DFT results

Q: What does r²SCAN give for CuWSe4 (P-1)?
A: The electronic DOS in a window of about ±0.4 eV centered on the Fermi energy is 0.439 states/eV per atom.

Task: estimate the r²SCAN result for ordered Ta0.25Nb0.75O2 (Cmmm) (+1% uniaxial strain along [001], other dimensions held).
Answer: electronic DOS in a window of about ±0.4 eV centered on the Fermi energy 0.330 states/eV per atom, strain energy 1.176 meV per atom and uniaxial normal stress (compression negative) 3.278 GPa

Q: What does PBE give for Pt3Ni5Si4 (P3m1)?
A: The electronic DOS in a window of about ±0.4 eV centered on the Fermi energy is 0.421 states/eV per atom.

Task: estimate the PBEsol result for CdNi2O4 (Fd-3m) (-0.75% biaxial strain in the (110) plane).
Answer: electronic DOS in a window of about ±0.4 eV centered on the Fermi energy 0.544 states/eV per atom, spin polarization near the Fermi level 69.28 %, max. atomic spin moment ms 0.727 Bohr magnetons, strain energy 0.876 meV per atom and mean in-plane stress σ∥ (positive = tensile) -1.590 GPa